Calculated properties

Formula, Symmetry, System, Functional, Remark, Result, observed
Ga2PbO5, "Cmcm, orthorhombic", "gap: HSE06, wavelength: 589, thickness: 500", r2SCAN with independent particles and HSE06's gap, -, spread of the onset of absorption between polarisations 0.06 eV; absorption coefficient at 589 nm 0.00 per μm; limiting solar efficiency of a film 500 nm thick 3.4 %; electronic permittivity by independent particles 4.18, -
Ru7W, "P-6m2, hexagonal", -, "the Boltzmann equation for a metal (on r2SCAN's electron-phonon coupling, with PBEsol's spin-orbit correction)", -, "mean free path of electrons at 300 K 6.9 nm; phonon-limited resistivity at 300 K 15.37 μΩ cm; resistivity at 300 K of a square wire 8 nm wide in r2SCAN, with any correction for spin-orbit coupling 21.1 μΩ cm; Drude lifetime of the electrons at 300 K in r2SCAN, with any correction for spin-orbit coupling 9.6 fs; ratio of the highest to the lowest resistivity by direction in r2SCAN, with any correction for spin-orbit coupling 1.19; phonon-limited resistivity at 300 K along the best direction in r2SCAN, with any correction for spin-orbit coupling 13.73 μΩ cm", -
Sn2CuBa(131) slab, "Cmcm, orthorhombic", -, r2SCAN+rVV10, -, work function 3.4 eV, -
Ni5Li3O10, "P-1, triclinic", -, r2SCAN+U, -, bulk modulus 103 GPa, -
Hg2Ge2As3P, "C2, monoclinic", -, r2SCAN+rVV10, -, width of the hyperbolic range of photon energy 0.00 eV; chroma C* 6; lightness L* 69; redness a* 6; yellowness b* -2; share of sunlight that a flat surface absorbs 57 %, -
alpha-GeSe, Pnma, -, vdW-DF3-opt2, -, density 5.42 g/cm³; energy above competing phases 8 meV/atom, density = 5.52 g/cm³ (orthorhombic)
Sc6O5, "C2/m, monoclinic", -, r²SCAN, -, phonon-limited resistivity at 300 K along the best direction in r2SCAN 72.09 μΩ cm, -
Cu2Pd6Mg, "P4_2/mnm, tetragonal", -, r²SCAN, -, shear modulus 51 GPa; Young's modulus 138 GPa, -
ScBi3S6, "Pnnm, orthorhombic", -, HSE06, -, magnetic moment 0.0 μB per atom, -
Co2ScSi2, "I4/mmm, tetragonal", -, r²SCAN, -, "product of λ and the phonons' mean square energy in r2SCAN, with any correction for spin-orbit coupling 210 meV²; logarithmic mean energy of the phonons that couple 26.9 meV", -
BiMgCa, "P4/nmm, tetragonal", -, r2SCAN+rVV10, the magnetic order is undecided, largest atomic moment 0.19 μB; magnetisation 0.12 T; size of the spin polarisation at Fermi level 37 %, -
BaZr(PO4)2, P-3m1, -, HSE06, -, calculated least direct gap 5.76 eV; calculated band gap with spin-orbit coupling 5.66 eV, -
Cu2Ga2TeS3, C2, -, "r2SCAN, of the electrons alone, at long wavelengths", -, birefringence 0.028; refractive index 2.919, -
AgIn2AsS2, I-4m2, -, r²SCAN, -, electron-phonon coupling λ with 0.1 holes per atom in r2SCAN 0.27; logarithmic mean energy of the phonons that couple with 0.1 holes per atom in r2SCAN 8.5 meV; superconducting temperature by anisotropic theory with 0.1 holes per atom in r2SCAN 0.0 K; superconducting temperature with 0.1 holes per atom in r2SCAN 0.0 K, -
Cu2ZnGeTe4, I-42m, -, PBEsol, -, magnetic moment 0.0 μB per atom, -
HfSiS, "P4/nmm, tetragonal", -, r²SCAN, -, bulk modulus 141 GPa, -
HgAg2SiTe2Se2, "C2, monoclinic", -, r2SCANh, -, formation energy -0.3 eV per atom, -
La5GeTe4, "I4/m, tetragonal", -, r2SCAN+rVV10, -, magnetic moment 0.0 μB per atom, -
Cs2AgBiCl6 double perovskite, Fm-3m, -, r2SCAN+rVV10, -, "electrons' distance to the next band at their edge 2.00 eV; holes' least distance to the next band, among the states near their edge 0.66 eV; hole mass in the lightest direction 0.46 mₑ; hole mass in the heaviest direction 0.46 mₑ; distance from the holes' edge to the other spin's 0.00 eV; holes' distance to the next band at their edge 0.76 eV", -
niobium indium carbide MAX phase, -, -, r²SCAN, -, bulk modulus 169 GPa, -
PtSnS, P213, -, "a model fitted to full electron-phonon transport (PBEsol, on bands fitted to HSE06's, with spin-orbit coupling)", -, "best power factor with holes, as a mean over directions, by a model fitted to full matrix elements 54 μW/(cm K²)", -
Cu3NaAs2, "C2/m, monoclinic", -, "phonons alone in r2SCAN, at 300 K", -, "mean free path of electrons at 300 K in r2SCAN, with any correction for spin-orbit coupling 9.0 nm; phonon-limited resistivity at 300 K in r2SCAN, with any correction for spin-orbit coupling 25.34 μΩ cm", -
LaAgOTe, P4/nmm, -, a fit to the RPA's screening (on r2SCAN's bands), -, inverse range of the screening 1.30 Å⁻¹, -
scheelite-type calcium molybdate, "I4_1/a, tetragonal", -, r²SCAN, -, density 4.27 g/cm³; energy above competing phases -186 meV/atom; cohesive energy 5.93 eV/atom, "density = 4.35 g/cm³ (tetragonal, 298 K)"
MnPdSO6, P-31c, -, PBEsol+DMFT at 600 K with no U on the anions, -, photon energy at which an insulator's absorption reaches 5 per μm by DMFT 1.7 eV; absorption coefficient at 633 nm by DMFT 26.1 per μm; reflectance at 633 nm by DMFT 36 %; gap of the paramagnet in DMFT's optics 1.7 eV; solar absorptance of a 200 nm film by DMFT 50.2 %, -
NbNa5O5, "C2/c, monoclinic", -, HSE06, -, calculated band gap 4.2 eV, -
GaNiCa2O5, "Ima2, orthorhombic", -, r²SCAN, -, shear modulus 61 GPa; Young's modulus 159 GPa, -
Sc2SBr2, "R-3m, rhombohedral", -, r2SCAN+D4, -, bulk modulus 33 GPa, -
Sc2AsSe, "R-3m, rhombohedral", -, "r2SCAN, from the Fermi surface", -, mean plasma frequency 4.47 eV, -
spinel magnesium indium oxide, -, -, a fit to the RPA's screening (on r2SCAN's bands), -, inverse range of the screening 1.39 Å⁻¹, -
ZrMgN2, "R-3m, rhombohedral", -, Boltzmann equation in the hybrid HSE06, -, "share of the lattice thermal conductivity that is tunnelling between modes at 300 K by the Boltzmann equation in HSE06 1.68 %; ratio of the best direction's lattice thermal conductivity to the worst's at 300 K by the Boltzmann equation in HSE06 1.77; lattice thermal conductivity in its worst direction at 300 K by the Boltzmann equation in HSE06 10.94 W/(m K); mean width of the phonons, as a share of their frequency, at 300 K by the Boltzmann equation in HSE06 1.88 %; mean lattice thermal conductivity in HSE06 at 300 K 16.6 W/(m K)", -
In2Zr4N, "I4_1/amd, tetragonal", -, PBEsol, -, density 7.61 g/cm³; energy above competing phases 34 meV/atom; states at Fermi level 0.45 per eV per atom, -